First-principles data

At the PET-OMat-S (machine-learned potential) level, YPt2B2C (yttrium platinum borocarbide) [I4/mmm] shows an E_f of -0.66 eV atom⁻¹. According to r2SCAN, Ag2CaBaTe2F2 [P4mm] (cell parameters taken from BaSrAg2Te2F2) (remark: without LO-TO splitting) has an ω_max(Γ) of 247 cm-1. According to r2SCAN+SOC, Hf2Nb2In [I4/mmm] has an E_f of -0.16 eV atom⁻¹. According to HSE06, Li2Tl2STe3 [C2] (-1% biaxial strain in the (001) plane) has a cell parameter a of 13.72 Å, a b-axis length of 6.325 Å, a unit-cell parameter c of 6.293 Å, a calculated density of 5.639 g/cm3, an avg. NN distance rNN of 2.582 Å and a minimum first-shell distance around Tl of 2.586 Å. At the r2SCAN level, Na7BiO6 [R3] shows a lowest optical-branch frequency at the BZ center (negative for an imaginary mode) of 83.27 cm-1, an average high-frequency dielectric constant of 3.219 and a n∞ (orientational average) of 1.794. At the PBEsol+SOC level, Cs2SrZnBr6 [Fm-3m] shows a calculated direct band gap of 2.623 eV. At the HSE06 level, BiInO2 [R-3m] (remark: without LO-TO splitting) shows an ω_max(Γ) of 544 cm-1. At the r2SCAN level, TiV2WN4 [P3m1] (on the lattice of TiTa2WN4) (remark: doubtful) shows a basal-plane resistivity due to electron-phonon scattering at 300 K of 46.79 μΩ·cm, a c-axis ρe-ph at 300 K of 5373 μΩ·cm, an electron-phonon interaction constant lambda of 0.228 and an electronic mean free path at T = 300 K of 5.503 nm. According to HSE06, Ga2CaS2Te2 [C2] has a transverse sound velocity vt of the polycrystalline aggregate of 1.955 km s⁻¹ and a θD from elastic constants of 210.4 K. At the PET-MAD-S 1.6 (machine-learned potential) level, AgSc5Se8 [F-43m] shows a G_Hill of 16.91 GPa, an E_VRH of 46.48 GPa, an elastic constant C11 of 75.82 GPa, an elastic constant C12 of 54.57 GPa, an elastic constant C44 of 23.09 GPa and a VRH Poisson's ratio of 0.374. According to CHGNet 0.3.0 (machine-learned potential), cubic OsBaO3 (pressure: 8 GPa) has a V/N of 12.9 Å^3/atom. According to PET-OMat-S (machine-learned potential), Ag2Au3Zn [P4/mmm] (on the lattice of Ag2Pd3Zn) has a lowest optical-branch frequency at the BZ center (negative for an imaginary mode) of 64.44 cm-1. According to PET-OMat-S (machine-learned potential), Al8CoFeHf2 [I4/mmm] has an E_f of -0.31 eV atom⁻¹. According to HSE06, InRh3CaGe [P-6m2] has a K0 of 126 GPa. At the PET-OMat-S (machine-learned potential) level, Ru2MoZr3Si3 [Amm2] shows an E_f of -0.86 eV atom⁻¹. According to SCAN, Au4CaBaSi4 [Cmmm] (remark: doubtful: it includes the strain energy of another functional's geometry) has an E_f of -0.56 eV atom⁻¹. At the HSE06 level, LaYSi2 [Pmc2_1] shows a V/N of 23.7 Å^3/atom. At the LDA level, CoSi (cobalt monosilicide) [P6_3/mmc] shows a V/N of 11.7 Å^3/atom. According to LDA, TlCdCsCl6 [P312] has a calculated direct band gap of 2.356 eV. According to PET-OMAD-S (machine-learned potential), GaAlP2 [P3m1] (+2.4% shear strain between [1-100] and [0001]) has an E(ε) − E(0) of 1.356 meV atom⁻¹ and a tangential stress of 0.874 GPa. At the PBEsol level, Sn2Si3Ge3 [Pm] shows a lowest optical-branch frequency at the BZ center (negative for an imaginary mode) of 41.18 cm-1. According to PBEsol, GaFrO2 [I-42d] (biaxially strained by -3.6% in the (001) plane, cell otherwise fixed) has an E(ε) − E(0) of 28.70 meV atom⁻¹ and an average in-plane stress (σxx + σyy)/2 (tensile > 0) of -7.747 GPa. According to PBEsol, Zn2YGe [P4/mmm] (biaxially strained by +0.8% in the (001) plane) has a V/N of 18.3 Å^3/atom. At the r2SCAN+rVV10 level, PbSn2GeSe2Te2 [Pm] shows an E_f of -0.32 eV atom⁻¹. At the optPBE-vdW level, MgCaSrTeO6 [Cm] shows a G_Hill of 63.13 GPa, an E_VRH of 161.7 GPa, a highest Gamma-point phonon wavenumber of the calculated cell of 711.2 cm-1, a VRH Poisson's ratio of 0.281, an aggregate compressional wave velocity VP of 6.454 km s⁻¹ and a transverse sound velocity vt of the polycrystalline aggregate of 3.563 km s⁻¹. According to PET-MAD-S 1.6 (machine-learned potential), ZnSn2PbTe4 [C2/m] has a K0 of 40 GPa. At the MN15-L level, CaNbOsGa [F-43m] shows a me* of 0.16 mₑ. According to PBEsol, Cd6SnS3Te4 [Cm] (cell parameters taken from SnGe6S3Te4) has an electronic density of states near the Fermi level (within about 0.4 eV) of 0.171 states/eV per atom. According to LDA, ZnCuIr2 [P4mm] (remark: doubtful: it relaxed to a cell whose proportions differ from the given one's by over 8%) has a V/N of 12.8 Å^3/atom. At the optPBE-vdW level, PdHf3 [P4/mmm] shows a calculated Eg of 0.00 eV. According to HSE06, IrIn2 [I4/mcm] has a calculated Eg of 0.00 eV. At the r2SCAN+D3(BJ) level, GeBiTe2Se [C2] (biaxially strained by -1% in the (001) plane) (remark: without LO-TO splitting) shows an ω_max(Γ) of 300 cm-1.